IrRb3O4 (space group #139), substitutional chlorine impurity at the oxygen site, dopant: Cl, 6.25%
functional: r2SCAN+D3(BJ)-ATM
net μ_spin per cell: 7.01 μ_B
maximum spin magnetic moment on a single atom: 0.788 μ_B